Calculated properties

Calculations on a neutral vacant nitrogen site (site 3 of 4) in Ge3Si3N8 [C2, No. 5] (supercell size: 28 atoms) with TPSS yield a maximum local spin moment of 0.212 μB.
Calculations on a neutral Te vacancy in Sb2Se2Te [R-3m] (35-atom cell) with PBE+D3(BJ) yield an average outward displacement of the defect's nearest neighbors of -0.191 Å and a greatest distance moved by any host atom of 0.311 Å.
With PBE, we obtain for a neutral vacant titanium site in tetragonal TiPbO3 (supercell size: 30 atoms) a computed widest band gap in the vicinity of the Fermi level of 1.136 eV and a computed HOMO-LUMO energy gap ΔEHL of 0.399 eV.
With PBEsol, we obtain for a neutral boron-on-copper antisite in CuBS2 [I-42d, No. 122] (supercell size: 32 atoms) (remark: doubtful) a total magnetic moment per cell of 0.370 μB and a maximum local spin moment of 0.058 μB.